DFT results

crystal & system & functional & remark & Ru 3d5/2 core-level binding energy relative to EF (calibrated against one experimental peak) [eV] & Ru 3d5/2 relative binding energy (substrate line set to zero) [eV] \\
\hline
clean Ru(0001) & surface Ru atom (bonded to 9 Ru, and to 2 C of the adsorbate; 0.2 Å above the adsorbate-free surface's top heavy atom) beside intact adsorbed 1,3-dimethylimidazol-2-ylidene, at a coverage of 0.99/nm² & RPBE ΔSCF on r2SCAN+rVV10 geometries & its lab check passed, but had no case like this & 279.70 & -0.29 \\